| Compound | Symmetry | Case | Method | Cleavage energy [J/m²] |
|---|---|---|---|---|
| Se$_8$Sn$_3$Zr | P2/m | atomically thin sheet, 2 monolayers | HSE06+D3 | 0.23 |
| HfNbS$_6$Sn | P312 | atomically thin sheet, 2 monolayers | rev-vdW-DF2 | 0.32 |
| Bi4Sb2Se4Te5 | Cm | sheet, 2 layers | LDA | 0.26 |
| In$_2$Sb$_4$Te$_9$ | Cm | atomically thin sheet, thickness 1 layer | MACE-MPA-0+D3(BJ) (machine-learned potential) | 0.48 |